Simulation summary

At the PBEsol level, PdFeOTe in P4/nmm (ε = -1.5% along [110], all other strain components zero) shows a mean density of states in a window of roughly ±0.2 eV centred on EF of 0.788 states/eV per atom, a spin polarization near EF of -38.88 %, a maximum spin magnetic moment on a single atom of 2.675 μB, a strain energy of 3.187 meV per atom and a σ (uniaxial, tension positive) of -4.675 GPa.

According to r2SCAN+rVV10, Ta5Fe in P4/mmm (under biaxial strain of +1.2% in the (100) plane) has a mean density of states in a window of roughly ±0.2 eV centred on EF of 0.849 states/eV per atom, a spin polarization near EF of 5.76 %, a maximum spin magnetic moment on a single atom of 1.702 μB, a strain energy of 4.153 meV per atom and a mean in-plane stress (negative in compression) of 3.195 GPa.

At the HSE06 level, LaPd2Ga in P6_3/mmc (lattice parameters set to ScPd2Ga values) shows a mean density of states in a window of roughly ±0.2 eV centred on EF of 0.348 states/eV per atom.

At the PBEsol level, TaAu2 in I4/mmm (lattice parameters set to HfAu2 values) shows a mean density of states in a window of roughly ±0.2 eV centred on EF of 0.842 states/eV per atom, an average vF of 3.559 10⁵ m/s, a ħω_p (directional average) of 4.308 eV, an ωp (basal plane) of 4.399 eV, a Drude plasma frequency for light polarized along c of 4.121 eV and a ρ × λ (directional average) of 10.87 10⁻¹⁶ Ω m².

At the rVV10 level, Hf3S2SeTe3 in R3 shows a mean density of states in a window of roughly ±0.2 eV centred on EF of 0.183 states/eV per atom, an isotropic shear modulus μ (Hill approximation) of 20.07 GPa, an aggregate Young's modulus Y (VRH) of 49.83 GPa, a C11 of 93.06 GPa, a C12 of 19.46 GPa and a C13 of 12.19 GPa.

According to r2SCAN, TiSi2-type TiGe2 (under biaxial strain of +0.5% in the (001) plane) has a mean density of states in a window of roughly ±0.2 eV centred on EF of 0.333 states/eV per atom, a strain energy of 0.517 meV per atom and a mean in-plane stress (negative in compression) of 1.138 GPa.

At the TASK level, Y3Fe2Hg in P4/mmm (remark: not the ground state) shows a mean density of states in a window of roughly ±0.2 eV centred on EF of 1.186 states/eV per atom, a spin polarization near EF of -53.94 % and a maximum spin magnetic moment on a single atom of 2.757 μB.

According to PBEsol+SOC, WMoPt4 in P4/mmm (uniaxial strain ∥ [001]: +2.4%) has a mean density of states in a window of roughly ±0.2 eV centred on EF of 0.670 states/eV per atom.

At the r2SCAN+rVV10 level, BaMgSi3 in I-4m2 shows a mean density of states in a window of roughly ±0.2 eV centred on EF of 0.294 states/eV per atom.

At the rev-vdW-DF2 level, Mg5Si in P-62m (remark: doubtful) shows a mean density of states in a window of roughly ±0.2 eV centred on EF of 0.338 states/eV per atom.

According to PBEsol, TaGe in I4_1/amd has a mean density of states in a window of roughly ±0.2 eV centred on EF of 0.783 states/eV per atom, an average vF of 4.442 10⁵ m/s, a ħω_p (directional average) of 5.955 eV, an ωp (basal plane) of 6.057 eV, a Drude plasma frequency for light polarized along c of 5.747 eV and a ρ × λ (directional average) of 8.269 10⁻¹⁶ Ω m².

According to r2SCAN, ZrAl in Pnma has a mean density of states in a window of roughly ±0.2 eV centred on EF of 0.429 states/eV per atom.

According to r2SCAN+D3(BJ), SrAg2GaSn in Imm2 has a mean density of states in a window of roughly ±0.2 eV centred on EF of 0.446 states/eV per atom.

At the PBEsol+SOC level, Lu2CuAl3 in P3m1 shows a mean density of states in a window of roughly ±0.2 eV centred on EF of 0.499 states/eV per atom.

According to PBEsol, WV5N3 in P3m1 has a mean density of states in a window of roughly ±0.2 eV centred on EF of 0.686 states/eV per atom.

According to r2SCAN, CuAl7 in P4/mmm (remark: doubtful) has a mean density of states in a window of roughly ±0.2 eV centred on EF of 0.334 states/eV per atom.

According to HSE06, SrRu2SiP in I4mm has a mean density of states in a window of roughly ±0.2 eV centred on EF of 0.354 states/eV per atom.

At the PBEsol level, TaNb2CN2 in Amm2 shows a mean density of states in a window of roughly ±0.2 eV centred on EF of 0.439 states/eV per atom, an isotropic shear modulus μ (Hill approximation) of 206.1 GPa, an aggregate Young's modulus Y (VRH) of 511.0 GPa, a ħω_p (directional average) of 3.661 eV, a ρ × λ (directional average) of 13.84 10⁻¹⁶ Ω m² and an isotropic Poisson ratio (VRH) of 0.240.

According to PBEsol, SnGe3 in R3m (under biaxial strain of +1% in the (0001) plane) has a mean density of states in a window of roughly ±0.2 eV centred on EF of 0.074 states/eV per atom, a strain energy of 2.078 meV per atom and a mean in-plane stress (negative in compression) of 1.262 GPa.

At the optB88-vdW level, β-MgAgSb in P4/nmm (under biaxial strain of +2.25% in the (100) plane) shows a mean density of states in a window of roughly ±0.2 eV centred on EF of 0.161 states/eV per atom, a strain energy of 5.907 meV per atom and a mean in-plane stress (negative in compression) of 1.933 GPa.

According to PBEsol, Cu2SnS3 in Imm2 (under biaxial strain of -2% in the (001) plane) has a mean density of states in a window of roughly ±0.2 eV centred on EF of 0.061 states/eV per atom, a strain energy of 4.193 meV per atom and a mean in-plane stress (negative in compression) of -1.733 GPa.

At the SCAN level, B19 VPt shows a mean density of states in a window of roughly ±0.2 eV centred on EF of 0.923 states/eV per atom and an average vF of 3.298 10⁵ m/s.

At the optB86b-vdW level, orthorhombic PtSi (under biaxial strain of +3% in the (100) plane) shows a mean density of states in a window of roughly ±0.2 eV centred on EF of 0.266 states/eV per atom.

According to r2SCAN+SOC, AgCu2AuSn2 in I4mm ([110]–[001] shear strain: +3.6%) has a mean density of states in a window of roughly ±0.2 eV centred on EF of 0.303 states/eV per atom.